1. LaTiN2 (space group P4/mmm): r2SCAN+SOC enthalpy of formation -1.5 eV atom⁻¹